DFT results

Neutral antisite Mn on the Co sublattice (Mn_Co) (12-fold site) in cubic Mn₂Co₂₁B₆ in Fm-3m (29 atoms/cell) was studied in GGA-PBE, where its DOS near EF (about ±0.4 eV) equals 1.192 states/eV per atom, its spin polarisation in the vicinity of the Fermi level equals -27.30 %, its total magnetic moment per cell equals 29.18 Bohr magnetons and its largest local spin magnetic moment μ_spin equals 3.020 Bohr magnetons.

modified-fluorite ruthenium dioxide was studied in r2SCAN meta-GGA, where its DOS near EF (about ±0.4 eV) equals 0.448 states/eV per atom.

Within TPSS, substitutional B on the C site (B_C) (next to 3 Mo and 3 Zr) in rhombohedral Zr₃MoC₄ in R-3m (B doping level: 25%) is found to have a DOS near EF (about ±0.4 eV) of 0.260 states/eV per atom.

Ba2Mg4Pb3Sb in P-4m2 was studied in GGA-PBEsol, where its DOS near EF (about ±0.4 eV) equals 0.231 states/eV per atom.